Computed values

silicon at the [1-10] tilt Σ11 (332) symmetric coincidence-site-lattice grain boundary in FCC Al, segregation site: most open Al, boundary area per solute atom = 1.12 nm² by DFT-r2SCAN (remark: this method missed its lab check) => segregation energy from a substitutional site in bulk Al (negative if bound) 0.00 eV